Compound  System  Method  Remark  Result
O-precovered Ru(0001) (θ = 0.25 ML, hcp hollows, 2×2 structure)  reaction Hf(NMe2)4 → C8H23HfN4* + H* (by C-H scission, on the surface's metal atoms; Hf(NMe2)4 = tetrakis(dimethylamido)hafnium) at a full inhibitor layer of aniline (bound by aniline → C6H6N* + ½ H2; 4.0 per nm²), 1.76 nm² cell  r2SCAN+rVV10  -  transition-state Bader charge of the reacting Ru atom 0.26 e; transition-state Bader charge of the reacting C atom 0.57 e; transition-state Bader charge of the reacting H atom -0.16 e
hydroxylated wurtzite ZnO(0001), with 5.6 bridging OH per nm²  reaction Ru(tmm)(CO)3 → Ru(tmm)(CO)2* + CO (Ru(tmm)(CO)3 = tricarbonyl(trimethylenemethane)ruthenium) at a full inhibitor layer of (dimethylamino)trimethylsilane (bound by SiMe3(NMe2) + H* → SiC3H9* + C2H7N; 2.8 per nm²), 1.44 nm² cell, gas at 10 Pa  transition-state theory on rev-vdW-DF2//r2SCAN+rVV10  not checked against measurements; a structure isn't fully relaxed; from a constrained structure, not a true saddle; the polar slab has an unscreened field; with estimated vibrations  log10(k/s⁻¹) from the adsorbed state at 250 °C -22.6
H-terminated Ge(100)-(2×1), one H per surface dimer atom  B2H6 adsorbed, 1.28 nm² cell  rev-vdW-DF2//r2SCAN+rVV10  not checked against measurements  ΔE_ads for the molecularly adsorbed state (negative = stable) -0.20 eV
clean (111) face of CoSi2 exposing a Si-Co-Si triple layer  reaction [C6H6N]* + MoCl5 → Cl* + [C6H6N]MoCl4 at a full inhibitor layer of aniline (bound by aniline → C6H6N* + H*; 3.6 per nm²), less one molecule per cell,, 1.10 nm² cell, gas at 10 Pa  transition-state theory on optB88-vdW//r2SCAN+rVV10  not checked against measurements; from a constrained structure, not a true saddle; with estimated vibrations  Arrhenius activation energy of the reaction from the adsorbed state at 400 °C 0.27 eV; log10(k/s⁻¹) from the adsorbed state at 400 °C 11.2; log10 of the reactive sticking probability at 400 °C 0.0
H/Si0.5Ge0.5(100)-(2×1) (two H per dimer, one on each atom)  SiCl4 adsorbed, 1.22 nm² cell  r2SCAN+rVV10  one random arrangement of the alloy  shortest distance from the molecule's Si to the surface's H 3.10 Å
hydroxylated monoclinic ZrO2(-111), with 4.5 bridging OH per nm², carrying the product of O-H* + Ru(cymene)(chd) → O-Ru(cymene)(chd·H)*  reaction Ru(cymene)(chd·H)* + H2 → RuH(cymene)* + chd·H2, 1.33 nm² cell, gas at 10 Pa  transition-state theory on ωB97M-V//r2SCAN+rVV10  not checked against measurements; a lower path may exist  Arrhenius activation energy of the reaction from the adsorbed state at 250 °C 1.04 eV; log10(k/s⁻¹) from the adsorbed state at 250 °C 2.6; log10(k_rev/s⁻¹) at 250 °C 8.0; log10 of the reactive sticking probability at 250 °C -11.3
amorphous HfO2 with 6.7×10¹⁴ OH/cm²  reaction O-H* + Hf(NO3)4 → O-Hf(NO3)3* + HNO3 at a full inhibitor layer of acetylacetone (enol) (bound by Hacac + OH* → C5H7O2* + H2O; 3.3 per nm²), 1.19 nm² cell  r2SCAN+rVV10  one patch of a glass that a learned potential made; the inhibitors move aside, over an unknown barrier  d_short(H-O) of the reacting pairs at the TS 1.10 Å; longer reacting H-O distance at the transition state 1.36 Å; shortest reacting Hf–O distance at the TS (of 3) 1.97 Å; maximum reacting Hf-O separation at the transition state among 3 3.57 Å
bare TiN(100)  reaction GaCl3 → GaCl2* + Cl* at a full inhibitor layer of butanethiol (bound by BuSH → C4H9S* + ½ H2; 5.6 per nm²), 1.78 nm² cell, gas at 10 Pa  transition-state theory on r2SCAN+rVV10  not checked against measurements; from a constrained structure, not a true saddle; other bonds change too; the inhibitors move aside, over an unknown barrier; the product can fall back, so it assumes a further step that takes 1 s; the reference layer relaxed to a lower form; the top may be a constrained point on the way into the layer; with estimated vibrations  log10 of net reaction events per site per second at 150 °C, disregarding competing reactions -19.4; log10 of net reaction events per site per second at 250 °C, disregarding competing reactions -18.1; log10 of net reaction events per site per second at 350 °C, disregarding competing reactions -17.2
disordered RuO2/Ru(0001) with 3.8 OH nm⁻², a stand-in for ruthenium's native oxide  reaction [C6H6N]* + MoCl5 → Cl* + [C6H6N]MoCl4 at a full inhibitor layer of aniline (bound by aniline + OH* → C6H6N* + H2O; 3.8 per nm²), 1.57 nm² cell, gas at 10 Pa  transition-state theory on rev-vdW-DF2//r2SCAN+rVV10  not checked against measurements; a structure isn't fully relaxed; from a constrained structure, not a true saddle; its electronic state is in doubt; one patch of a glass that a learned potential made; the adsorbed precursor is ionized, so this holds only at about one per cell; with estimated vibrations  Arrhenius activation energy of the reaction from the adsorbed state at 400 °C 1.17 eV; log10(k/s⁻¹) from the adsorbed state at 400 °C 2.3
bare tungsten(110)  AlCl3 adsorbed on a full inhibitor layer of aniline (bound by aniline → C6H6N* + ½ H2; 2.7 per nm²), 1.48 nm² cell, gas at 10 Pa  transition-state theory on r2SCAN+rVV10  not checked against measurements; with estimated vibrations  log10 of the equilibrium fractional coverage by the intact molecule at 250 °C, ignoring reactions 0.0
amorphous Al2O3 with no terminating surface groups  reaction Mo(PhEt)2 → Mo(PhEt)* + PhEt (Mo(PhEt)2 = bis(ethylbenzene)molybdenum), 1.11 nm² cell, gas at 10 Pa  transition-state theory on rev-vdW-DF2//r2SCAN+rVV10  this method missed its lab check on sticking probabilities; a lower path may exist; crowded by its periodic images; from a constrained structure, not a true saddle; includes a rearrangement of the surface; one patch of a glass that a learned potential made; with estimated vibrations  Arrhenius activation energy of the reaction from the adsorbed state at 250 °C 1.36 eV; log10(k/s⁻¹) from the adsorbed state at 250 °C -2.0
bare Rh(111)  reaction [C6H6N]* + Ru(tmm)(CO)3 → [C6H6N]Ru(tmm)(CO)2* + CO (Ru(tmm)(CO)3 = tricarbonyl(trimethylenemethane)ruthenium) at a full inhibitor layer of aniline (bound by aniline → C6H6N* + ½ H2; 3.0 per nm²), 0.99 nm² cell  rev-vdW-DF2//r2SCAN+rVV10  not checked against measurements; an unconfirmed saddle; its electronic state is in doubt; r2SCAN+rVV10's magnetism here may be an artefact  apparent activation energy relative to the separated reactants 1.34 eV; reaction barrier from the adsorbed state 1.99 eV
Cu native-oxide surrogate, Cu2O(100) with 5.6 bridging OH per square nanometer  reaction butanal → butanal* (bound by its C and its O, with one of the surface's OH pulled off it and onto the C), 1.43 nm² cell, gas at 10 Pa  transition-state theory on HSE06-D3(BJ)//r2SCAN+rVV10  r2SCAN+rVV10 missed its lab check on sticking probabilities  Arrhenius activation energy of the reaction from the adsorbed state at 250 °C 1.04 eV; log10(k/s⁻¹) from the adsorbed state at 250 °C 1.7; log10(k_rev/s⁻¹) at 250 °C 2.1; log10 of forward reaction events per site per second at 250 °C, disregarding the reverse reaction -4.5
amorphous Si3N4 with surface densities of 4.3 NH2 and 4.3 NH per nm²  Mo(C6H6)2 adsorbed on a full inhibitor layer of acetylacetone (enol) (bound by Hacac + NH2* → C5H7O2* + NH3; 3.4 per nm²), less one molecule per cell,, 1.16 nm² cell, gas at 10 Pa  transition-state theory on HSE06-D3(BJ)//r2SCAN+rVV10  not checked against measurements; a structure isn't fully relaxed; one patch of a glass that a learned potential made; the slab has a lower form; with estimated vibrations  log10 of the equilibrium fractional coverage by the intact molecule at 250 °C, ignoring reactions -6.4
amorphous SiO2 with 4.1×10¹⁴ OH/cm²  bis(1-dimethylamino-2-propoxo)copper adsorbed, 1.45 nm² cell  r2SCAN+rVV10  not checked against measurements; one patch of a glass that a learned potential made; the slab has a lower form  ΔE_ads for the molecularly adsorbed state (negative = stable) -2.03 eV
bare copper(111)  reaction Mn(iPr-amd)2 → C16H33MnN4* + H* (by C-H scission; Mn(iPr-amd)2 = bis(N,N'-diisopropylacetamidinato)manganese), 1.48 nm² cell  r2SCAN+rVV10  this method missed its lab check on barriers; crowded by its periodic images  apparent activation energy relative to the separated reactants -1.38 eV